gaseous SiF2ClBr, name: bromochlorodifluorosilane by ωB97X-D3(BJ) => ∠F–Si–F 108 deg